First-principles data

With TASK, we obtain for neutral antisite chromium on the manganese sublattice in triclinic MnCr₂Se₄ (P1̄) (28-atom host supercell) a net spin moment of the cell of 1.002 μB and a largest spin moment on one atom of 4.336 μB. With DFT-LDA, we obtain for a silicon-on-arsenic substitution in hexagonal Ca₃AsP₂ (P6̄2m) (site fraction 1/6) (remark: doubtful) a net spin moment of the cell of 0.000 μB and a largest spin moment on one atom of 0.000 μB. Calculations on a nickel-on-indium substitution in chalcopyrite copper indium disulfide (I4̄2d) (site fraction 1/10) with GGA-PBEsol (remark: doubtful: the moment doesn't fit the electron count, so bands are partly filled on this k-mesh) yield a net spin moment of the cell of 2.184 μB and a largest spin moment on one atom of 0.973 μB. Calculations on a neutral vacant phosphorus site in triclinic MgMnVP₂O₈F₂ (P1̄) (30-atom host supercell) with r²SCAN yield a net spin moment of the cell of 7 μB. Calculations on a neutral Br-on-Tl antisite in Tl2PdBr4 (P4/mmm) (28-atom cell) with GGA-PBEsol (remark: doubtful: the moment doesn't fit the electron count, so bands are partly filled on this k-mesh) yield a net spin moment of the cell of 0.889 μB and a largest spin moment on one atom of 0.421 μB. Calculations on a beryllium-on-gallium substitution in rhombohedral InGaZnO₄ (indium gallium zinc oxide) (R3m) (site fraction 1/4) with r2SCAN+D3(BJ) yield a net spin moment of the cell of 1 μB and a largest spin moment on one atom of 0.683 μB. Calculations on a phosphorus-on-selenium substitution in chalcopyrite silver gallium diselenide (site fraction 1/16) with DFT-LDA (remark: doubtful: the moment doesn't fit the electron count, so bands are partly filled on this k-mesh) yield a net spin moment of the cell of 0.812 μB and a largest spin moment on one atom of 0.300 μB. Calculations on an arsenic-on-sulfur substitution (next to 4 Mg) in trigonal Mg₃Cd₃S₂Se₄ (P3m1) (site fraction 1/8) with GAM yield a net spin moment of the cell of 1 μB and a largest spin moment on one atom of 0.292 μB. With r2SCAN+D3(BJ), we obtain for Li substituting for Si (site 1 of 2) in SiO2 (P212121) (1 in 8) a net spin moment of the cell of 3 μB and a largest spin moment on one atom of 0.684 μB. Calculations on Cr substituting for Co in CoPt3 (Pm-3m) (1 in 8) with DFT-LDA (remark: doubtful) yield a net spin moment of the cell of 20.59 μB. With mTASK, we obtain for neutral antisite titanium on the lithium sublattice in tetragonal Li₂BaTiO₄ (I4̄2m) (32-atom host supercell) a net spin moment of the cell of 1 μB and a largest spin moment on one atom of 0.325 μB. With vdW-DF-C09, we obtain for an arsenic-on-sulfur substitution (site 1 of 3) in orthorhombic BaLaCuS₃ (Pnma) (site fraction 1/24) (remark: doubtful: the moment doesn't fit the electron count, so bands are partly filled on this k-mesh) a net spin moment of the cell of 0.888 μB and a largest spin moment on one atom of 0.196 μB.